First-principles data

Formula, Space group, System, Functional, Remark, Result
ordered In0.25Ga0.375Al0.375N, "R3m, No. 160", "point defect C_N (site 1 of 8), 3.12% C", CAM-B3LYP, doubtful, net spin moment of the cell 1 μB
SrNi4O8, R-3m, "Co substituting for Ni (site 1 of 2), 6.25% Co", DFT-HSE06, -, net spin moment of the cell 7 μB; largest spin moment on one atom 1.659 μB
Ga2BiSbO8, Cmmm, "neutral Ga-on-Bi antisite, 48-atom cell", DFT-r2SCAN, doubtful, net spin moment of the cell 1.999 μB; largest spin moment on one atom 0.691 μB
orthorhombic tungsten(VI) oxide, "Pbcn, No. 60", "point defect Ti_W, 1 in 8", DFT-r2SCAN, "doubtful: the k-mesh, or the interpolation on it, may be too coarse", net spin moment of the cell 2 μB; largest spin moment on one atom 0.318 μB
fergusonite lutetium niobate, "C2/c, No. 15", "point defect Fe_Nb, 1 in 4", LDA+U, -, net spin moment of the cell 3.001 μB; largest spin moment on one atom 2.617 μB
BiTaO4, P-1, "Zn substituting for Ta (site 1 of 2), 1 in 4", EV93, -, net spin moment of the cell 0.998 μB; largest spin moment on one atom 0.200 μB
BaZrSiO5, "C2/c, No. 15", "point defect K_Ba, 1 in 4", DFT-PBEsol, -, net spin moment of the cell 1 μB; largest spin moment on one atom 0.139 μB
La3Mn2Sb3O14, "R-3m, No. 166", "point defect Sn_Sb, 1 in 6", DFT-r2SCAN, -, net spin moment of the cell 19 μB; largest spin moment on one atom 4.253 μB
AgSe2O5, "P-1, No. 2", "point defect Cu_Ag, 1 in 4", rVV10, -, net spin moment of the cell 0.000 μB
scheelite-type yttrium orthovanadate, -, "point defect Te_Y, 1 in 4", rMS-RPBEl, -, net spin moment of the cell 1 μB; largest spin moment on one atom 0.935 μB
Sn6SiO8, F-43m, "Fe substituting for Si, 1 in 4", DFT-PBEsol, "doubtful: the moment doesn't fit the electron count, so bands are partly filled on this k-mesh", net spin moment of the cell 4.188 μB; largest spin moment on one atom 3.587 μB
zinc silicate, "I-42d, No. 122", "point defect Pt_Si, 1 in 4", mBJ, -, net spin moment of the cell 2 μB; largest spin moment on one atom 0.936 μB
BaB2PbO6, "R-3, No. 148", "point defect N_O, 1 in 24", r²SCAN+rVV10, -, net spin moment of the cell 1 μB; largest spin moment on one atom 0.525 μB
Cu2ZnSiS2Se2, C2, "I substituting for S, 1 in 8", DFT-r2SCAN, -, net spin moment of the cell 1 μB; largest spin moment on one atom 0.246 μB
cobalt(II) telluride, "P4/nmm, No. 129", "point defect Fe_Co, 1 in 16", DFT-HSE06, -, net spin moment of the cell 33.04 μB; largest spin moment on one atom 3.264 μB
lithium iridium oxide Li3IrO4, "P-1, No. 2", "point defect V_O⁰ (next to 2 Ir and 4 Li), 32-atom cell", DFT-r2SCAN, -, net spin moment of the cell 0.000 μB; largest spin moment on one atom 0.978 μB
iodine chloride, "Cmcm, No. 63", "point defect Te_I, 1 in 16", r²SCAN+D3(BJ), -, net spin moment of the cell 1 μB; largest spin moment on one atom 0.465 μB
CrTe2I, "C2/m, No. 12", "point defect V_Cr⁰, 24-atom cell", rVV10, "doubtful: the moment doesn't fit the electron count, so bands are partly filled on this k-mesh", net spin moment of the cell 12.15 μB; largest spin moment on one atom 3.059 μB
intermetallic Sc6NiGa2, "P-62m, No. 189", "point defect Ga_Sc⁰ (13-fold site), 27-atom cell", DFT-PBEsol, doubtful, net spin moment of the cell 3.482 μB
silver tungsten selenide Ag2WSe4, -, "point defect Nb_W in a sheet, 1 in 4", r²SCAN+rVV10, doubtful, net spin moment of the cell 0.500 μB; largest spin moment on one atom 0.051 μB
ordered Mg0.2Cd0.8Se0.2Te0.8, "Cm, No. 8", "point defect H_i⁰, 30-atom cell", DFT-r2SCAN, "doubtful: the moment doesn't fit the electron count, so bands are partly filled on this k-mesh", net spin moment of the cell 0.889 μB; largest spin moment on one atom 0.096 μB
Sr3Ti2SnO9, P-3m1, "Fe substituting for Ti, 1 in 4", PBEsol+SOC, "doubtful: the moment doesn't fit the electron count, so bands are partly filled on this k-mesh", "net spin moment of the cell 3.432 μB; largest spin moment on one atom 2.785 μB; largest orbital moment on one atom, in size 0.023 μB"
MgCu2SiS4, Pmn21, "Fe substituting for Mg, 1 in 4", DFT-PBEsol, -, net spin moment of the cell 4 μB; largest spin moment on one atom 3.020 μB
strontium aluminum niobium oxide SrAlNbO5, "C2/c, No. 15", "point defect Zn_Al, 1 in 4", DFT-r2SCAN, -, net spin moment of the cell 1 μB; largest spin moment on one atom 0.244 μB